Simulation summary

ordered In0.25Al0.75Sb0.5P0.5 (space group P3m1) / PET-OMat-S (machine-learned potential) / ΔEf: -0.25 eV per atom